DFT results

bare TiN(100), inhibitor layer of octylphosphonic acid (bound by OctPO3H2 → PC8H18O3* + ½ H2), 1.78 nm² cell; optB88-vdW//r²SCAN+rVV10 (remark: r2SCAN+rVV10 missed its lab check on layers' densities and losses; its electronic state is in doubt); differential reaction energy per molecule between coverages of 0 and 0.6 nm⁻² -3.60 eV